1. GaCo4Se8 (F-43m, #216): r²SCAN magnetic moment 0.00 μB per atom
2. Hg2Sb2O7 (Fd-3m): r2SCAN+rVV10 magnetic moment 0.00 μB per atom
3. Sc4GeTe3 (Cmmm, #65): r2SCAN+rVV10 magnetic moment 0.00 μB per atom
4. Ta2Ba2O7 (Cmcm, #63): r2SCAN+rVV10 magnetic moment 0.00 μB per atom
5. BaPtZn (Pnma): r²SCAN magnetic moment 0.00 μB per atom
6. Ag2InAlSe4 (I-4): HSEsol magnetic moment 0.00 μB per atom
7. Mg2Ru5B4 (Pbam): r²SCAN magnetic moment 0.00 μB per atom
8. WAl20Y11O48 (F222, #22): r²SCAN (remark: the magnetic order is undecided) magnetic moment 0.01 μB per atom